{"formula": "O8SSc2Se2Zr4", "sg": "P-3m1, No. 164", "xc": "G₀W₀@r²SCAN, before the exciton", "one-shot GW bandgap before subtracting the exciton binding energy [eV]": 2.60}
{"formula": "Ac2NI3", "sg": "C2/m", "xc": "G₀W₀@r²SCAN, before the exciton", "one-shot GW bandgap before subtracting the exciton binding energy [eV]": 2.38}